DFT results

GeBiTe3 [P-31m, #162] by DFT (LDA) => bulk modulus 29 GPa
Sr2PtI [P21/m, #11] by DFT (r2SCAN) => bulk modulus 32 GPa
BaLaPd6Au4 [Immm, #71] by MACE-MPA-0 (machine-learned potential) => bulk modulus 102 GPa
RuRhNiAl3 [P4mm, #99] by SevenNet-l3i5 (machine-learned potential) => bulk modulus 198 GPa
NaGaS2 [P-3m1, #164] by PET-MAD-S 1.6 (machine-learned potential) => bulk modulus 59 GPa
CsSiS3 [P-1, #2] by HISS+SOC => bulk modulus 26 GPa
Ti3VAl2C2 [P3m1] by hybrid DFT (HSE06) => bulk modulus 167 GPa
Ta2NbIr [Ama2, #40] by PET-OMAD-S (machine-learned potential) => bulk modulus 226 GPa
TiTaNb2 [F-43m, #216] by DFT (PBEsol) => bulk modulus 171 GPa
Ta5Cr [P4/mmm, #123] by DFT (PBEsol) => bulk modulus 213 GPa
BeO [F-43m] by AFQMC => bulk modulus 226 GPa; vs measured: BeO (P63mc): bulk modulus 220 GPa
ZrZnBi [I4/mmm] by DFT (PBEsol) => bulk modulus 74 GPa